Computed values

WCo4Al (F-43m) was studied in PBEsol+DMFT, where its largest lasting moment of a d shell in the paramagnet equals 0.253 μB, its largest instantaneous moment of a d shell equals 1.463 μB and its mass enhancement of the quasiparticles equals 1.410.
high-temperature hexagonal barium monoaluminate ((0001) biaxial strain, ε = +2.4%) was studied in HSE06 (remark: doubtful), where its hole mass (harmonic mean over directions) equals 2.556 m_e.
Zr7Mo (P4/mmm) was studied in PBEsol, where its density of states within about 0.2 eV of the Fermi level equals 1.553 states/eV per atom.
WPt5 (P4/mmm) was studied in TM, where its theoretical band gap equals 0.00 eV.
Mn2GeCl6 (C2/m) (spins parallel) was studied in optB86b-vdW+U, where its magnetic moment equals 1.11 μB/atom.
Ca2SbI (P3m1) was studied in PET-OMat-S+D3(BJ) (machine-learned potential), where its lowest optical phonon at the zone centre (negative if imaginary) equals 49.55 cm⁻¹.
Within PBEsol, CrMn2Co (Fm-3m) ((110) biaxial strain, ε = +2.4%) (remark: doubtful) is found to have a density of 7.954 g/cm³, a mean distance to the nearest neighbour of 2.431 Å, a shortest distance from Mn to its first shell of neighbours of 2.429 Å, a longest distance from Mn to its first shell of neighbours of 2.502 Å and a strain normal to the (110) plane of -1.558 %.
Ba2MnTeO6 (P4/mmm) was studied in MACE-MPA-0 (machine-learned potential), where its bulk modulus equals 98 GPa.
L12 trinickel silicide ((110) biaxial strain, ε = -1%) was studied in MACE-MPA-0 (machine-learned potential), where its energy relative to the unstrained cell equals 2.730 meV/atom and its mean in-plane stress, positive in tension equals -4.112 GPa.
AuIn2SnBi (P3m1) ((0001) biaxial strain, ε = +3%) was studied in HSE12s, where its theoretical band gap equals 0.00 eV.
InAlS2Se (Cmc2_1) ((010) biaxial strain, ε = -1.5%) was studied in rev-vdW-DF2, where its electron effective mass equals 0.22 m_e.
Pd4Zn3Ag2 (Immm) was studied in PET-MAD-S 1.6 (machine-learned potential), where its lowest optical phonon at the zone centre (negative if imaginary) equals 50.74 cm⁻¹.
CoNi4Ag3 (P4mm) ((100) biaxial strain, ε = +1.5%) was studied in PBEsol, where its volume equals 12.9 Å³/atom.
Ti6RhCu (Pmmm) was studied in r2SCAN, where its volume equals 15.8 Å³/atom.
Within PBEsol, Y2Mn3RuSi4 (P-4m2) is found to have a bulk modulus of 150 GPa.
C4H10N2Se4 (P2_1/c) was studied in r2SCAN+D3(BJ), where its volume equals 12.0 Å³/atom.